Simulation summary

compound & symmetry & case & theory & remark & result \\
\hline
SiF$_{3}$(CH$_{3}$) + H$_{2}$O reaction yielding CH$_{4}$ + SiF$_{3}$(OH) in water & - & undissociated molecules at 1 mol/L in pure water, no explicit solvent & ωB97M-V/SMD//B3LYP-D4 & checked against only a few measurements & ΔG of reaction (25 °C) -81.3 kJ/mol; ΔE$_{elec}$ of reaction -70.7 kJ/mol \\
Ta & Im-3m & Nb_Ta at the (112) CTB, after sliding sideways from the ideal structure & PBEsol on r2SCAN geometries & not checked against measurements & E$_{seg}$ at the site nearest the fault plane, negative for binding 0.046 eV; segregation energy at the lowest-energy site near the fault (negative = bound) -0.033 eV \\
gaseous SiPh & - & name: phenylsilicon & PBE0-D3(BJ)//ωB97X-D3(BJ) & not checked against measurements & IE_v 6.81 eV; adiabatic ionisation potential (AIP) 6.62 eV; vertical EA 1.24 eV; electron affinity E(optimized neutral) − E(optimized anion) 1.32 eV; vertical electron detachment energy of the anion 1.30 eV \\
surface reaction Mo(NH)F$_{2}$(ads) → MoF$_{2}$(ads) + NH(ads) on Mo/N-terminated β-Mo$_{2}$N(001) & - & - & rev-vdW-DF2 & this method missed its lab check & transition-state energy relative to the adsorbed reactant 1.24 eV \\
pair of neutral F and Cl atoms in vacuum & - & lowest electronic state found, classical scattering by the repulsive part of the potential, by centre-of-mass energy & scalar-relativistic LDA & not checked against measurements & momentum-transfer cross section at 100 eV 2.04 Å²; momentum-transfer cross section at 300 eV 1.23 Å²; momentum-transfer cross section at 1000 eV 0.547 Å²; momentum-transfer cross section at 3000 eV 0.218 Å² \\
N_O defect in a-In-Zn-O (In/Zn = 1/1) & - & at an O site originally bonded to Zn at 1.95 Å, In at 2.05 Å, In at 2.11 Å & HISS & a learned potential made the glass; not checked against measurements, and a related check on crystals missed; one site in one model & O vacancy filling energy relative to ½N$_{2}$ (q = 0 empty, q = -1 filled, E$_{F}$ at the CBM, negative if exothermic) 0.52 eV; O vacancy filling energy relative to ½N$_{2}$ (q = +2 empty, q = -1 filled, E$_{F}$ at the CBM, negative if exothermic) -0.06 eV \\
electron attachment to an isolated SnCl$_{2}$(NH$_{2}$) molecule with dissociation into neutral SnCl$_{2}$ and the NH$_{2}$⁻ anion & - & - & r2SCAN-D4//ωB97X-D3(BJ) & not checked against measurements & thermochemical reaction threshold ΔE(0 K) 0.77 eV \\
surface-hydroxylated m-ZrO$_{2}$(-111) (4.5 OH_br/nm²) & - & surface Zr atom (bonded to 6 O, and to F of the adsorbate; 1.5 Å below the adsorbate-free surface's top heavy atom) beside reacted XeF2 (split into Xe (with no bond to the surface) and 2 × F (on Zr)), coverage 0.75 per nm² & HSE06 ΔSCF on r2SCAN+rVV10 geometries & its lab check passed, but had no case like this; other products may be lower; less sure for a transition metal in a compound & Zr 3d5/2 BE shift from the substrate signal -0.13 eV \\